DFT results

According to r2SCAN, Sb_Sn (site 2 of 2) in Mg1 O6 Sn2 Zn1 (space group R3, no. 146) (1 in 8) has an energy of substitution of 2.19 eV.

At the PBE+D3(BJ) level, Pb substituting for In (next to 3 As and 1 P) in In2GaPAs2 (space group P3m1) (1 in 8) (remark: doubtful: it includes the strain energy of another functional's geometry) shows an energy of substitution of 1.22 eV.

At the MACE-MPA-0 (machine-learned potential) level, Zn_Ga (next to 3 As and 1 Sb) in ordered GaAs0.5Sb0.5 (space group P3m1, no. 156) (1 in 18) shows an energy of substitution of 0.09 eV.

At the SevenNet-l3i5 (machine-learned potential) level, Ta_Sc in C15 ScFe2 (1 in 8) shows an energy of substitution of 0.21 eV.

At the PBE+D3(BJ) level, Pb substituting for Bi in Cu2Bi2Al2S3Cl8 (space group P63/m) (1 in 4) shows an energy of substitution of -0.27 eV.

At the r2SCAN level, Ga_Si (site 4 of 8) in Ge1 Si2 (space group P1, no. 1) (1 in 16) shows an energy of substitution of 0.43 eV.

At the optB88-vdW level, Sb_Te (site 3 of 4) in ordered CdSe0.2Te0.8 (space group Cm, no. 8) (1 in 12) (remark: doubtful: it includes the strain energy of another functional's geometry) shows an energy of substitution of 1.70 eV.

According to PBEsol+D3, Ag_Cd in zinc-blende cadmium(II) oxide (1 in 16) (remark: doubtful: it includes the strain energy of another functional's geometry) has an energy of substitution of 2.69 eV.

At the SevenNet-l3i5 (machine-learned potential) level, La_Y in yttrium(III) oxide (space group R-3c, no. 167) (1 in 12) shows an energy of substitution of 0.34 eV.

According to PBEsol, Au_Cu in Al4 Cu1 Pt3 (space group R3, no. 146) (1 in 4) has an energy of substitution of -0.18 eV.

At the r2SCAN+D3(BJ)-ATM level, Hf_Sc in Cu1 Sc1 Si1 (space group P31m, no. 157) (1 in 9) (remark: doubtful: it includes the strain energy of another functional's geometry) shows an energy of substitution of 0.33 eV.

At the PBE+D3(BJ) level, N substituting for O (next to 1 Ge and 2 Si) in GeSiO4 (space group Cmmm) (1 in 16) (remark: doubtful: it includes the strain energy of another functional's geometry) shows an energy of substitution of 4.07 eV.

At the r2SCAN level, In_Sn in cadmium tin arsenide (space group R-3m, no. 166) (1 in 7) (remark: doubtful: it includes the strain energy of another functional's geometry) shows an energy of substitution of -0.05 eV.

At the vdW-DF-cx level, Pb_Ga (site 1 of 2) in Al3 As6 Ga2 In1 (space group Pm, no. 6) (1 in 4) (remark: doubtful: it includes the strain energy of another functional's geometry) shows an energy of substitution of 1.58 eV.

According to PET-OMat-S (machine-learned potential), Sr substituting for Ba in BaH2 (space group Pnma) (1 in 8) has an energy of substitution of -0.03 eV.

At the PET-OMAD-S (machine-learned potential) level, Al_Si (next to 3 Si and 1 Sn) in Ge2 Si3 Sn1 (space group P3m1, no. 156) (1 in 12) shows an energy of substitution of 0.07 eV.

According to PBE, Na_Ca in Ca3 Nb1 O4 (space group Pm-3m, no. 221) (1 in 12) (remark: doubtful: it includes the strain energy of another functional's geometry) has an energy of substitution of 1.18 eV.

According to r2SCAN, Hf_Nb in sulvanite-type copper niobium selenide (1 in 4) has an energy of substitution of -0.15 eV.

According to PBE+D3(BJ), C substituting for P in Ga3PAs2 (space group P3m1) (1 in 4) (remark: doubtful: it includes the strain energy of another functional's geometry) has an energy of substitution of 2.73 eV.

According to PBEsol, Mo_Nb in niobium arsenide (space group I41md, no. 109) (1 in 18) has an energy of substitution of 0.94 eV.

According to r2SCAN, La_Sr in Hf1 O6 Sr2 Zr1 (space group I4/m, no. 87) (1 in 6) (remark: doubtful: it includes the strain energy of another functional's geometry) has an energy of substitution of 0.90 eV.

According to LDA, In substituting for Sn (site 2 of 2) in Sn2Si3Ge5 (space group Cm) (1 in 6) has an energy of substitution of 0.30 eV.

At the SevenNet-0 (machine-learned potential) level, B_C (site 3 of 3) in C6 Si1 Sn5 (space group P31m, no. 157) (1 in 18) shows an energy of substitution of 0.12 eV.

According to PET-OMat-S (machine-learned potential), C_As in ordered AlP0.75As0.25 (space group Amm2, no. 38) (under -1.2% of biaxial strain in the (001) plane, 1 in 4) has an energy of substitution of 1.39 eV.

At the PET-OMat-S (machine-learned potential) level, Mo_Ta (next to 3 C) in C1 N1 Ta4 (space group P-3m1, no. 164) (1 in 16) shows an energy of substitution of 0.73 eV.

At the PBE level, B_C (next to 3 Si and 1 Sn) in C3 Ge1 Si3 Sn1 (space group P3m1, no. 156) (1 in 12) shows an energy of substitution of -1.44 eV.

At the PBEsol level, N_O (site 2 of 6) in Cu1 O2 Zn1 (space group P3m1, no. 156) (1 in 18) shows an energy of substitution of 3.83 eV.

According to PET-OMat-S (machine-learned potential), Pd_Ag in Ag1 Zr3 (space group P4/mmm, no. 123) (under -1% of biaxial strain in the (001) plane, 1 in 8) has an energy of substitution of -0.86 eV.

At the MACE-MPA-0 (machine-learned potential) level, Hf_Ta in Mo4 Ta1 (space group I4/m, no. 87) (1 in 5) shows an energy of substitution of 0.15 eV.

According to PBEsol, Cd_In in Al3 As1 In1 Sb3 (space group R3m, no. 160) (1 in 4) has an energy of substitution of 0.31 eV.

According to LDA, Ag substituting for Au in NaAu2 (space group Fd-3m) (1 in 16) (remark: doubtful: it includes the strain energy of another functional's geometry) has an energy of substitution of 0.31 eV.

At the PBEsol level, As_Se (site 2 of 2) in Pt4 S3 Se4 Te1 (space group P3m1, no. 156) (1 in 12) shows an energy of substitution of 0.30 eV.